DFT results

compound, system, method, B-N distance (bond to the leaving group) [Å], B-O distance (new bond) [Å], angle between the new bond and the bond to the leaving group [degrees]
third intermediate in the aqueous cleavage of the B-N bond of B(NH2)2-NHB(NH2)2 (a cluster model of boron nitride) by H3PO4, "3 further explicit waters, etchant at 1 mol/L, associative path; at this point: adduct", B3LYP-D4/C-PCM, 1.597, 1.457, 111